With PBEsol, we obtain for AgIn2 [C2/m] a lattice constant a of 10.21 Å, a lattice constant b of 4.241 Å, a lattice constant c of 3.144 Å, a density of 8.645 g/cm³, a mean distance to the nearest neighbour of 3.049 Å and a β of the conventional cell of 107.6 °.